First-principles data

KFe2Al3Si2O10(OH)2 (P1) by r2SCAN+U => shortest H–O bond length 0.96 angstrom, shortest Si–O bond length 1.62 angstrom, shortest Al–O bond length 1.74 angstrom, shortest Fe–O bond length 2.06 angstrom, shortest K–O bond length 2.87 angstrom
Ba₈Sr (Cmcm) by r²SCAN => shortest Ba–Sr bond length 4.46 angstrom, first-neighbor distance r(Ba–Ba) 4.48 angstrom
VCuZn6 (P4/mmm) by r²SCAN => shortest Cu–Zn bond length 2.63 angstrom, first-neighbor distance r(Zn–Zn) 2.63 angstrom, shortest V–Zn bond length 2.70 angstrom
VAgGa (P4/nmm) by r²SCAN => first-neighbor distance r(V–V) 2.53 angstrom, shortest V–Ga bond length 2.66 angstrom, shortest Ag–Ga bond length 2.75 angstrom
LaPd₂In (Pmma) by r²SCAN => shortest Pd–In bond length 2.67 angstrom, first-neighbor distance r(Pd–Pd) 2.81 angstrom, shortest La–Pd bond length 2.90 angstrom
scandium aluminate (R3̄) by r²SCAN => shortest Al–O bond length 1.89 angstrom, shortest Sc–O bond length 2.03 angstrom
Zr₅CP₃ (P6₃/mcm) by r²SCAN => shortest Zr–C bond length 2.32 angstrom, shortest Zr–P bond length 2.71 angstrom
Ca₂Sn₃ (P4/mbm) by r²SCAN => first-neighbor distance r(Sn–Sn) 2.87 angstrom, shortest Ca–Sn bond length 3.22 angstrom